Simulation summary

cubic SrTiO3 (Pm-3m) with W at 6.25% of the Ti positions and a dopant density of 1.0 × 10²¹ /cm³, neutral dopants in a periodic supercell, undoped r2SCAN lattice parameters, without SOC by LAK on r2SCAN geometries (remark: not checked against measurements) → E_F − E_CBM of the pure host at equal electron concentration with a homogeneous compensating background charge 0.221 eV
cubic BN (F-43m) with O at 3.12% of the N positions and a dopant density of 2.7 × 10²¹ /cm³, neutral dopants in a periodic supercell, undoped r2SCAN lattice parameters, without SOC by HSE06 on r2SCAN geometries (remark: not checked against measurements) → E_F − E_CBM of the pure host at equal electron concentration with a homogeneous compensating background charge 0.790 eV
In2O3 (Ia-3) doped with lead to 4.8×10²⁰ cm⁻³ (1.56% of the indium sites), periodically repeated neutral dopants, site with 6 O neighbors and point symmetry 2, r2SCAN lattice constants of the pristine host, no SOC by LAK on r2SCAN geometries (remark: not checked against measurements; another form is close in energy, and other methods may prefer it) → E_F − E_CBM of the pure host at equal electron concentration with a homogeneous compensating background charge 0.814 eV
tetragonal SnO2 (P42/mnm) doped with 5.7×10²⁰ cm⁻³ As (2.08% of the Sn sites), neutral dopants in a periodic supercell, undoped r2SCAN lattice parameters, without SOC by TASK on r2SCAN geometries (remark: not checked against measurements) → Fermi energy referenced to the CBM (RBA, dopant-free host, same electron density) 0.827 eV, density of states at the Fermi energy for a rigid-band model of the pristine host with equal electron density 1.2e+21 per eV per cm³
Zn2SnO4 (P4122) with Ce on 12.5% of the Zn sites (3.1×10²¹ cm⁻³), periodic array of neutral dopants, site beside 4 O, at the undoped r2SCAN lattice, no spin-orbit coupling by r2SCAN (remark: not checked against measurements) → Fermi energy referenced to the CBM (RBA, dopant-free host, same electron density) 1.912 eV, density of states at the Fermi energy for a rigid-band model of the pristine host with equal electron density 3.6e+21 per eV per cm³
bulk ZnO (P63mc) in which bismuth occupies 6.25% of the zinc positions (impurity density 2.6×10²¹ cm⁻³), neutral dopants in a periodic supercell, undoped r2SCAN lattice parameters, without SOC by HSE06 on r2SCAN geometries (remark: not checked against measurements) → Fermi energy referenced to the CBM (RBA, dopant-free host, same electron density) 1.760 eV, density of states at the Fermi energy for a rigid-band model of the pristine host with equal electron density 3.1e+21 per eV per cm³
cubic SrTiO3 (Pm-3m) with Y at 6.25% of the Sr positions and a dopant density of 1.0 × 10²¹ /cm³, neutral dopants in a periodic supercell, undoped r2SCAN lattice parameters, without SOC by LAK on r2SCAN geometries (remark: not checked against measurements; forms that distort the whole host were lower) → E_F relative to the CB edge 0.150 eV
InN (space group P6_3mc) doped with 8.9×10²⁰ cm⁻³ of Ge replacing 2.78% of the In atoms, neutral dopants in a periodic supercell, undoped r2SCAN lattice parameters, without SOC by HSE06 on r2SCAN geometries (remark: not checked against measurements) → E_F relative to the CB edge 1.593 eV